Computed values

Mo(N(CH3)2)3 adsorbed on Si-terminated tetragonal MoSi2(112) was studied in rev-vdW-DF2 (remark: this method missed its lab check), where its formation energy ΔEf with respect to solid molybdenum and gaseous CH4, NH3 and H2 equals 3.01 eV. SiC (polytype 3C, space group F-43m, dopant Bi, Si-site dopant occupancy 6.25%, concentration 3.0×10²¹ cm⁻³) (neutral dopants on a regular lattice, r2SCAN cell of the dopant-free crystal, SOC off) was studied in TASK on r²SCAN geometries (remark: not checked against measurements), where its ratio of doped to pristine band group velocity at the Fermi level, with supercell folding corrected for equals 0.97, its spectral weight retained by the unfolded band at EF equals 96 %, its Bi band character at EF equals 10 % and its site-projected band weight at the Fermi surface (replaced atom, before doping) equals 4.7 %. A surface Co atom (bonded to H and 7 Si; 0.6 Å below the adsorbate-free surface's top heavy atom) beside reacted SiH(NMe2)3 (split into C6H18N3Si (on Co and Si) and H (on Co)) on bare CoSi2(111), ending in a Si-Co-Si trilayer (coverage 0.91 per nm²) was studied in PBEsol ΔSCF on r²SCAN+rVV10 geometries (remark: its lab check passed, but had no case like this; other products may be lower), where its Co 2p3/2 BE shift from the substrate signal equals -0.01 eV. Within r²SCAN with HSE06 band edges, Ir_Zr in monoclinic ZrO2 (remark: spin-orbit coupling matters here, and is left out; less sure for a partly filled d or f shell; the carriers may be the host's own; a charge may not be stable; the host's gap may be too narrow) is found to have a (3+/2+) CTL above the VBM of 0.45 eV and a (3+/2+) CTL below the CBM of 4.76 eV. Zr_Ge in zinc-blende Ge0.5Si0.5 (ordered structure, neutral charge state, off-center Zr) was studied in DFT-PBEsol (remark: from a small supercell, whose images affect the defect strongly), where its Zr–Si distance for the 3 nearest Si atoms among the neighbors of Zr and of its initial site equals 2.54 angstrom, its Zr–Si stretching force constant for the 3 nearest Si atoms among the neighbors of Zr and of its initial site equals 9.1 eV/Å², its d(Zr–Si) for the 4th closest Si atom among the neighbours of Zr and of its initial site equals 2.85 angstrom, its k_stretch(Zr–Si) for the 4th closest Si to Zr among those adjacent to it or to its initial site equals 2.9 eV/Å², its Zr–Ge distance for the 3 nearest Ge atoms among the neighbors of Zr and of its initial site equals 3.13 angstrom and its Zr–Ge stretching force constant for the 3 nearest Ge atoms among the neighbors of Zr and of its initial site equals 1.1 eV/Å². A P_C-C_i pair in 4H-SiC (4H polytype, charge -1, on the C site with 4 Si at 1.88 to 1.90 Å, atom: Si with 3 C at 1.79 to 1.87 Å and 1 P at 2.16 Å, 2.2 Å from the defect) was studied in HSE06 ΔSCF on r²SCAN geometries (remark: such values missed their lab check; the frozen core may make Si's shifts 10 to 20% too large), where its Si 2p binding energy shift with respect to the corresponding site in the pristine bulk equals -0.94 eV and its ΔEB(Si 2p) relative to the perfect-crystal Si site average equals -0.92 eV. A F_O-N_O pair in C-type Y2O3 (minimum-energy configuration at every charge state) was studied in DD-r²SCAN (remark: the supercell may bias an open shell's anisotropy; not checked against measurements), where its lowest diagonal component of the elastic dipole tensor in its principal axes, for charge state +1 and a Fermi level at the valence band edge (positive if it swells the crystal) equals 1.9 eV, its middle of the three eigenvalues of the elastic dipole P, charge state q = +1, Fermi level pinned at the VBM, P > 0 for expansion equals 3.8 eV and its P_max(q = +1, EF = E_VBM), largest eigenvalue of the elastic dipole tensor (positive = expansion) equals 5.9 eV. Within r²SCAN with a full core hole, an O atom (of a hydroxyl; neighbours Ga at 1.87 Å (which has 4 O), Zn at 2.00 Å (4 O); H at 0.989 Å; 0.99 Å from the defect) at interstitial H (charge +1; as a hydroxyl; nearest metals Ga at 2.3 Å, Zn at 2.4 Å, Zn at 2.5 Å, Ga at 2.6 Å and Zn at 3.2 Å) in amorphous InGaZnO4 (cooled at 3 K/ps) (remark: such values missed their lab check; a learned potential made the glass) is found to have an O K-edge onset energy relative to that of the same atom in the defect-free cell of 1.29 eV and an O K-edge absorption centroid shift relative to the same atom without the defect of 1.11 eV.